We ran harmonic transition-state theory on optB88-vdW//rev-vdW-DF2 on the reaction CH3CH(CH2)NC(CH3)NCH(CH3)CH3* → CH3CH(CH2)NC(CH2)NCH(CH3)CH3* + H* on Ni/Si-terminated NiSi(010) (axes b < a < c) (remark: the same calculation in rev-vdW-DF2 missed its lab check on barriers; the surface itself rearranges) and found that its base-10 logarithm of the per-site reverse rate constant in s⁻¹ at 300 °C and unit coverages is 4.8.

We ran r2SCAN+rVV10 on rescaled PBEsol geometries on atomic H_ads on the (110) face of nickel monoaluminide (Pm-3m) (unreconstructed, with the step along [1-11], on the vicinal (5 4 -1) surface with terraces 10.5 Å wide, one H per 9.9 Å of step, with H at the step, bonded to 1 Ni of the step's edge and 1 Ni of the terrace) (remark: not checked against measurements) and found that its relative energy ΔE with respect to the most favorable terrace site is -0.04 eV.

We ran optB86b-vdW on r2SCAN geometries on vacancy-mediated Os diffusion in tungsten silicide (I4/mmm) (on W's site, paired with a vacancy of W, rich limits set by the pure elements or spontaneous vacancies, ignoring other compounds) (remark: the same calculation in r2SCAN missed its lab check; may not be converged with the cell's size; an upper bound; diffusion in real samples may be far faster) and found that its activation energy of diffusion with equilibrium vacancies, W-rich is 9.17 eV and its activation energy of diffusion with equilibrium vacancies, Si-rich is 8.24 eV.

When the formation of RhH(SH)Cl(CO) from RhCl(CO) and H2S by gas-phase oxidative addition is calculated with PW6B95-D3(BJ)//ωB97X-D3(BJ) (remark: the same calculation in ωB97M-V missed its lab check on activation energies), the 298 K activation enthalpy for the singlet channel measured from the separated-reactant asymptote is -70.0 kJ/mol.

We ran r2SCAN-D4/SMD//B3LYP-D4 on the aqueous cleavage of the Si-C bond of Si(OH)-CH2 at a corner of the cage Si4(CH2)6, whose other corners bear H (a cluster model of SiC) by water (3 further explicit waters, in pure water, dissociative path) (remark: this method missed its lab check; the change with temperature is unreliable) and found that its log10 of the per-bond transition state theory rate in s⁻¹ at 80 °C in pure H2O is -15.6 and its log10 of the per-bond transition state theory rate in s⁻¹ at 160 °C in pure H2O is -12.0.

When a Ga atom (neighbours O at 1.81, 1.89, 1.89, 1.92 and 2.35 Å; nearest metal Zn at 2.76 Å) in a-InGaZnO (In:Ga:Zn = 1:3:2) (defect-free, quenched sample 6) is calculated with LAK ΔSCF on r2SCAN geometries (remark: not checked against measurements; a learned potential made the glass), the core-electron binding energy shift ΔCEBE of Ga 2p from the Ga mean in the defect-free film is -0.31 eV.

When a pair made of substitutional Si and substitutional N in diamond-cubic germanium (in its lowest form at each charge) is calculated with r²SCAN, the charge-state +1 relaxation volume, Fermi level pinned to the valence band edge is -27.5 Å³, the relaxation volume at charge +1, Fermi level at the bottom of the conduction band is -20.1 Å³, the strain derivative of the defect formation energy, dE_f/dε, for biaxial tension in the (001) plane, q = +1, EF at the VBM is 161 meV/%, the minimum ∂E_form/∂ε over orientations, uniaxial tension along [110] with lateral relaxation, charge state +1, Fermi level at Ev is 73 meV/% and the max ∂E_form/∂ε for [110] uniaxial stress, tension positive, maximum taken over orientations, charge state q = +1, εF = VBM is 85 meV/%.

We ran HISS on Mo at the Cd position in sphalerite-type cadmium(II) telluride (net spin 2 μB at charge +2 and 3 μB at charge +1) (remark: such values missed their lab check) and found that its vertical emission energy for radiative capture of an electron by the defect in charge state +2 is 1.12 eV and its vertical excitation energy from the VBM to the defect level, initial charge state +2 is 0.73 eV.

We ran r²SCAN on H-decorated O vacancy near the interface of amorphous HfO2 on amorphous SiO2 (0.8 Å into the amorphous SiO2 from interface 1) (remark: one site in one model; a metastable level in HSE06; the same calculation in HSE06 missed its lab check) and found that its thermodynamic charge-state transition energy (+1/0) measured from the valence band top of amorphous HfO2 is 3.73 eV.

When Ni on Sn's site in rutile SnO2 (P42/mnm) (charge -1, spin 3/2, about D2h symmetry, nucleus: O with 1 Ni at 2.01 Å and 2 Sn at 2.05 Å, 2.01 Å from the atom with the most spin, mean of 2 alike) is calculated with HSE06 (remark: the ground state is unsure), the p-orbital spin population in the atom's PAW sphere is 0.112 electrons.

When a C atom (bonded to 2 H, N and C) of intact adsorbed HNEtMe on bare α-Al2O3 (0001) substrate (coverage 0.73 per nm²) is calculated with PBEsol ΔSCF on r2SCAN+rVV10 geometries (remark: not checked against measurements), the core-level C 1s binding-energy shift (relative to C bonded to 2 H, N and C in gaseous HNEtMe) is 0.28 eV.

When polar orthorhombic (Pca21) ZrO2 with Nd on 6.25% of the cation sites and compensating vacancies on 1.56% of the O sites (clamped to the polar phase's (001) plane at 0% biaxial strain, in its own lowest orientation, one quasi-random Zr30Nd2O63 cell) is calculated with HSE06 on r2SCAN+rVV10 geometries (remark: not checked against measurements; 4f levels left out), the theoretical bandgap (counting any defect levels) is 4.82 eV.

We ran HSE06 on a Si vacancy with added H near the interface of SiO2 on Si(001) (model 2) (2.7 Å into the Si from interface 1) (remark: one site in one model; shallow levels aren't counted) and found that its energetically favored charge state with EF at the VBM of silicon is 0.00 e and its stable charge state with the Fermi level at the conduction band minimum of Si is -1 e.

We ran HSE06 on a pair made of a N vacancy defect and O at the N position in hexagonal gallium mononitride (charge +1, spin 1/2, about Cs symmetry, nucleus: Ga with 3 N at 1.94 to 1.98 Å, 2.91 Å from the atom with the most spin) (remark: the isotropic part lacks core polarization) and found that its isotropic hyperfine parameter a(⁶⁹Ga) is 39.2 MHz and its ⁶⁹Ga anisotropic hyperfine parameter b (A∥ = a + 2b) is 13.4 MHz.

When titanium-doped 4H-SiC (P6_3mc) containing 1.3×10²¹ cm⁻³ of substitutional Ti_C (2.78% of that sublattice) (periodic array of neutral dopants, site beside 4 Si (quasi-cubic), at the undoped r2SCAN lattice, site symmetry m, no spin-orbit coupling) is calculated with HSE06 on r2SCAN geometries (remark: not checked against measurements), the average energy of the second-lowest Ti d state in the conduction band above the valence-band edge is 3.88 eV, the bottom of the second-lowest Ti d level in the conduction band above the valence band edge is 3.77 eV, the upper edge of the second-lowest titanium d level in the conduction band above the valence-band maximum is 4.00 eV, the fractional occupation of the second-lowest Ti d level in the CB is 0.0 % and the fraction of the second-lowest Ti d conduction-band state localized on Ti is 38 %.

When the removal of one surface atom as SrF2(g) on initially bare TiO2-terminated tetragonal SrTiO3(001) surface with 2 F in place of each of 7.4 O per nm² (1.21 nm² cell) is calculated with RPBE//r2SCAN+rVV10 (remark: not checked against measurements; a rebuilt layer, which a real surface needn't reach; an upper bound; the slab may be too thin), the minimum removal energy over the sites sampled, any ligands coming from the surface is 3.05 eV.

We ran HSE06 on the W interstitial in ordered In0.5Al0.5P (P-4m2) (remark: a lower state may be missing; spin-orbit coupling matters here, and is left out; less sure for a partly filled d or f shell; a charge may not be stable; this method missed its lab check) and found that its (3+/2+) charge transition level above the VBM is 0.19 eV and its (3+/2+) charge transition level below the CBM is 2.08 eV.

We ran HISS + transition-state theory with r2SCAN prefactors on interstitial H in amorphous In-Sn oxide (In:Sn = 9:1) (153-atom sample no. 4) (remark: a learned potential made the glass; the activation energy is too high, to judge by measurements on In-Ga-Zn oxides) and found that its log10 of the defect diffusion coefficient in cm²/s for charge state +1 at 100 °C is -16.4, its log10 of the defect diffusion coefficient in cm²/s for charge state +1 at 200 °C is -13.2, its log10 of the defect diffusion coefficient in cm²/s for charge state +1 at 300 °C is -11.1 and its log10 of the defect diffusion coefficient in cm²/s for charge state +1 at 400 °C is -9.7.

We ran RPBE//rev-vdW-DF2 on the reaction RuOF4* + Si* → RuOF3* + SiF* on Ru(0001) precovered with 11.8 Si per nm² (1.02 nm² cell) (remark: the layer has a lower arrangement that the search missed; the barrier may be too high, as the path starts above the reactants' lowest state; the surface itself rearranges; the layer rearranges into a higher form than its reference, and a lower one may exist; only an estimate, as no saddle converged) and found that its ΔETS relative to the clean surface (gas-phase reference for both) is -1.05 eV.

When an O atom (bonded to 3 In; to 4 In without the defect; 2.35 Å from the defect) at an O vacancy (charge +2; the missing O was bonded to 3 In and 1 Zn; nearest metals In at 2.3 Å, In at 2.5 Å, In at 2.6 Å, In at 2.8 Å and Zn at 2.9 Å) in amorphous In-Zn-O with In:Zn = 2:1 is calculated with r²SCAN (remark: not checked against measurements; a learned potential made the glass; includes a lasting rearrangement of the glass; without the cell's charged background, about 0.2 eV higher per unit of positive charge; with the core hole its sign may differ), the initial-state contribution to the O 1s binding energy shift from the average over O atoms in the defect-free film is 0.17 eV and the defect-induced initial-state shift in the O 1s binding energy of the same atom is -0.36 eV.

When the etch step (*O)3SiF + H2O(g) → (*O)2SiF(OH) + *OH (H2O breaking the Si-O back bond; biaxially strained by -2%) on α-cristobalite SiO2(101) at a single-silanol coverage of 4.9 groups/nm² (1.57 nm² cell) is calculated with HSE06-D3(BJ)//r2SCAN+rVV10 with a ωB97M-V cluster correction (remark: not checked against measurements), the adsorption energy E_ads before reaction (negative = exothermic) is -0.66 eV and the ΔE_rxn from isolated reactants to product is 0.03 eV.

When a pair made of Na at the Zn position and Na at the Zn position in wurtzite zinc monoxide (P6_3mc) (charge -1, spin 1/2, about Cs symmetry, nucleus: Zn with 4 O at 1.93 to 2.00 Å, 4.59 Å from the atom with the most spin, mean of 2 alike) is calculated with PBEsol on HSE06 geometries (remark: another electronic state than HSE06's), the ⁶⁷Zn quadrupolar coupling constant CQ is -8.13 MHz and the Voronoi atomic spin population ρ is 0.005 electrons.

When the Bi solute atom at the (111) surface of copper (Fm-3m) (unreconstructed, with the B step (close-packed, with a triangular microfacet), on the vicinal (332) surface with terraces 11.7 Å wide, one Bi per 7.6 Å of step) is calculated with PBEsol (remark: the same calculation in r2SCAN+rVV10 missed its lab check; sensitive to the k-mesh), the E_terrace − E_step (total energies at the most stable site of each kind, positive if the step is preferred) is 0.48 eV, the change in step energy per unit length on moving Bi from the terrace to the step is -63 meV/Å, the log10 of the step-to-terrace site occupancy ratio (most stable site of each, dilute Boltzmann estimate at 25 °C) is 8.1, the log10 of the step-to-terrace site occupancy ratio (most stable site of each, dilute Boltzmann estimate at 200 °C) is 5.1 and the log10 of the step-to-terrace site occupancy ratio (most stable site of each, dilute Boltzmann estimate at 400 °C) is 3.6.

We ran harmonic transition-state theory on r2SCAN+rVV10//rev-vdW-DF2 on the elementary step CH3CH(CH3)OH* → CH3CH(CH3)O* + H* on F-covered Mo(110) with 10.7 preadsorbed F atoms per nm² (1.12 nm² cell) (remark: the same calculation in rev-vdW-DF2 missed its lab check on clean surfaces' barriers; the layer has a lower arrangement that the search missed; the barrier may be too high, as the path starts above the reactants' lowest state; may be too fast, as any rise to the separated fragments isn't counted) and found that its base-10 logarithm of the forward reaction rate constant in s⁻¹ at 200 °C is 5.6, its base-10 logarithm of the forward reaction rate constant in s⁻¹ at 300 °C is 6.9 and its base-10 logarithm of the forward reaction rate constant in s⁻¹ at 400 °C is 7.8.

When an O atom (bonded to 4 Zn; 3.58 Å from the defect) at interstitial H (charge -1; as a hydroxyl; nearest metals Zn at 2.5 Å, Ga at 2.5 Å, Zn at 2.6 Å, Zn at 2.7 Å and Zn at 3.0 Å) in amorphous Ga-Zn-O with Ga:Zn = 1:2 is calculated with r²SCAN (remark: not checked against measurements; a learned potential made the glass; metals trap two of the electrons, and in HSE06 such forms are almost never as stable as charge +1; includes a lasting rearrangement of the glass; without the cell's charged background, about 0.2 eV higher per unit of positive charge; with the core hole its sign may differ), the initial-state contribution to the O 1s binding energy shift from the average over O atoms in the defect-free film is -0.07 eV and the defect-induced initial-state shift in the O 1s binding energy of the same atom is 0.52 eV.

We ran LDA on r2SCAN+rVV10 geometries on a (0001) slab of GaN in the wurtzite structure between the SrO faces of shorted SrNbO3(001) electrodes (8 cation planes thick, cubic perovskite SrNbO3 strained to fit the film, abrupt single-domain model) (remark: not checked against measurements; an electrode reconstructed; carriers spilled into the film in r2SCAN+rVV10, so barriers and fields reflect a pinned band edge, not the interface) and found that its out-of-plane electric field in the film (negative when opposite to the polarization) is -13.9 MV/cm.

We ran rev-vdW-DF2 on an ordered monolayer of the phosphonic acid C6H2F5O3P (R-PO(OH)2 → RPO3H* + ½ H2, R = pentafluorophenyl) on bare Al(111) surface (4.15 molecules per nm², 2 per cell) (remark: this kind of calculation missed its lab check; such tilts were far too large) and found that its mean tilt angle θ of the tails relative to the surface normal is 19 degrees.

When the sublimation 1/2 Ce2(OtBu)8(s) → CeC16H36O4(g) (molecular crystal, space group P21/c, 2 formula units per primitive cell) is calculated with PBE0-D4//rev-vdW-DF2 (remark: the same calculation in rev-vdW-DF2 missed its lab check on differences between like compounds), the sublimation energy excluding zero-point and thermal contributions is 138.4 kJ/mol and the molar enthalpy of sublimation at T = 298 K is 132.4 kJ/mol.

We ran r²SCAN on Cl trapped at a vacancy of Si in Ti5Si3 (P63/mcm) (remark: not checked against measurements) and found that its log10 of the vacancy concentration per host atom required to trap 50% of the Cl at 100 °C is -14.4, its log10 of the vacancy concentration per host atom required to trap 50% of the Cl at 400 °C is -8.6 and its log10 of the vacancy concentration per host atom required to trap 50% of the Cl at 800 °C is -6.0.

When an extra Ni atom in amorphous SrTiO3 (charge +3, Fermi level at mid-gap, mean over cells' lowest sites) is calculated with r2SCAN+rVV10 on r2SCAN geometries (remark: not checked against measurements; a learned potential made the glass), the solution energy relative to bulk Ni is 1.33 eV and the solution energy relative to an isolated Ni atom is -3.52 eV.

When an In atom (neighbours O at 2.05, 2.11, 2.11, 2.22 and 2.26 Å; nearest metal Ga at 2.91 Å; 2.28 Å from the defect) at an O vacancy (charge +2; the missing O was bonded to 1 In and 2 Ga; nearest metals In at 2.3 Å, Ga at 2.3 Å, Ga at 2.4 Å, In at 2.9 Å and In at 3.4 Å) in a-InGaZnO (In:Ga:Zn = 3:2:1) is calculated with HSE06 on r2SCAN geometries (remark: such values missed their lab check, which had only other elements; a learned potential made the glass; includes a lasting rearrangement of the glass; the sign means little, as η is near 1), the ¹¹⁵In nuclear quadrupole coupling constant (C_Q) is -276 MHz and the EFG asymmetry parameter η is 0.97.

We ran rev-vdW-DF2 on the reaction Co(acac)2* → Co(CH3C(O)CHC(CH2)O)(acac)* + H* on Si-terminated CoSi2(111) precovered with 2.7 acac per nm² (1.49 nm² cell, acac: acetylacetonate) (remark: this method missed its lab check on clean surfaces' barriers; the barrier may be far too high, as the path may not begin at the reactant's lowest pose; the surface itself rearranges; the layer rearranges into a higher form than its reference, and a lower one may exist; the search may have missed a lower arrangement of the layer; it binds differently on the clean surface) and found that its ΔETS relative to the clean surface (gas-phase reference for both) is 2.52 eV.